Simulation summary

When SrCdSi in #119 (using the SrAgSi cell parameters) is calculated with DFT-r2SCAN, the density of states within about 0.2 eV of the Fermi energy is 0.432 states/eV per atom, the direction-averaged Drude plasma frequency is 2.895 eV, the ω$_p$ (basal plane) is 3.318 eV, the bare c-axis plasma frequency ω$_p$,c is 1.765 eV, the direction-averaged ρλ is 27.33 10⁻¹⁶ Ω m² and the ρλ figure of merit for basal-plane transport is 20.84 10⁻¹⁶ Ω m².